Simulation summary

Task: estimate the B3LYP-D4/C-PCM with no outer waters result for [Ru(NH3)3(H2O)4]⁴⁺ in aqueous solution (monocapped trigonal prism, 2S+1 = 1).
Answer: shortest Ru–NH3 bond length 2.083 Å, r_max(Ru–NH3) 2.110 Å, distance from Ru to the nearest coordinated water oxygen 2.044 Å and maximum Ru–O distance to coordinated water 2.167 Å